First-principles data

With HSE06, we obtain for a platinum substitutional (Pt(C)) in cubic C (carbon) [Fd-3m, No. 227] (total spin moment of 2 μB in the 0 charge state and 3 μB in the -1 charge state, with a metastable structure in the 0 charge state) (remark: such values missed their lab check) a relaxation energy (charge 0, from the geometry of charge -1) of 0.21 eV, a Huang Rhys factor (charge 0, from the geometry of charge -1) of 5.7, an effective phonon energy (charge 0, along the 0/-1 configuration coordinate) of 37 meV, a relaxation energy (charge -1, from the geometry of charge 0) of 0.19 eV, a Huang Rhys factor (charge -1, from the geometry of charge 0) of 5.5 and an effective phonon energy (charge -1, along the 0/-1 configuration coordinate) of 35 meV. With r2SCAN-D4//rev-vdW-DF2, we obtain for solid Au(CNtBu)(CF3) (CF3 has SMILES F[C-](F)F) (crystalline molecular solid, P21/c, 8 formula units per primitive unit cell, crystallographic disorder removed in the model) (remark: the same calculation in rev-vdW-DF2 missed its lab check on differences between like compounds) a sublimation enthalpy at 298 K of 104.9 kJ/mol. With r2SCAN+rVV10, we obtain for interstitial oxygen near the interface between amorphous Al2O3 and monolayer MoS2 (0.2 Å into the monolayer MoS2 from interface 1, bonded to 1 S at charge 0, bonded to 1 Al + 1 S at charge -2) (remark: one site in one model; one charge is only metastable; includes a wider rearrangement of the stack; not converged with the cell's size; the same calculation in HSE06 missed its lab check) a transition level above valence band of monolayer MoS2 (-1/-2) of 1.85 eV. With r2SCAN+rVV10 on rescaled rev-vdW-DF2 geometries, we obtain for the Sc_Si antisite 2.1 Å below the Sc-terminated ScSi(010) surface (axes c < a < b, Sc relaxes off the site) (remark: the same calculation in rev-vdW-DF2 missed its lab check on pure metals; a host atom moved far off its site; reference state: run without spin, though it may be magnetic) a segregation energy (from the like site 5.4 Å deep, negative if this site is favored) of -0.33 eV.